{"compound": "ordered Sc0.5Al0.5N", "space_group": "R-3m", "system": "O dopant on a N site, 1 in 14", "method": "PBE", "remark": "doubtful", "substitution energy E_sub [eV]": -2.4}
{"compound": "Cd2SSe", "space_group": "R-3m", "system": "neutral Se vacancy, 28-atom cell, from the pure elements", "method": "PBEsol", "formation energy E_f [eV]": 1.5}
{"compound": "ordered GeS0.5Se0.5", "system": "Sb dopant on a S site (site 1 of 2) in a sheet, 25% Sb", "method": "r2SCAN", "workfunction [eV]": 4.5}
{"compound": "AlBN2", "space_group": "P-4m2", "method": "PBE+D3(BJ)", "volume [Å³/atom]": 8}
{"compound": "ordered Si0.5Ge0.5", "space_group": "P1", "system": "neutral Ge vacancy defect (site 1 of 6), 24-atom cell", "experiment": "Si0.5Ge0.5 (alloy, amorphous): optical gap 1.45 eV (film, hydrogenated a-Si,Ge:H, about 50 at.% Ge, glow discharge, Tauc plot)", "method": "PBE0", "remark": "doubtful: the cell, or its vacuum, may be too small for this result", "calculated max. energy gap near EF [eV]": 1.312, "calculated HOMO-LUMO energy gap ΔEHL [eV]": 1.312}
{"compound": "TiMoCu2", "space_group": "Pmn21", "system": "(100) surface, 6.6 Å film", "method": "PBEsol", "remark": "doubtful: it includes the strain energy of another functional's geometry", "surface energy per unit area [J/m2]": 2.2}
{"compound": "AgCuAs2S2", "space_group": "Pmn21", "system": "(100) surface, 7.8 Å film", "method": "PBE", "mean nearest-neighbor separation [angstrom]": 2.297, "distance between the top and bottom atomic planes of the slab [angstrom]": 6.357, "shortest interatomic distance d_min [angstrom]": 2.219}
{"compound": "ZnVZr", "space_group": "Imma", "method": "PET-OMat-S (machine-learned potential)", "formation enthalpy [eV atom⁻¹]": -0.1}